Calculations on Ta5Si3N in P63/mcm, no. 193 with r²SCAN yield a formation energy of -0.75 eV per atom.
Calculations on PdPtZn6 in Fmmm with r²SCAN yield a formation energy of -0.33 eV per atom.